Calculated properties

Formula; Symmetry; Theory; Total DOS at the Fermi energy calculated with SOC [per eV per atom]; SOC-corrected cohesive energy [eV atom⁻¹]
Ni4Pt7; P-1; DFT (r2SCAN); 0.91; 5.01
Ni₄TaZn₅; P4/mmm; DFT (r2SCAN); 0.49; 3.50